Calculated properties

TaB2 in P6/mmm, hexagonal, Ni hopping between interstitial positions; r2SCAN meta-GGA; m_Ni, lowest-energy state 0 Bohr magnetons; ground-state relaxation volume 17.3 Å³; shortest Ni-B distance in the lowest-energy state 1.92 Å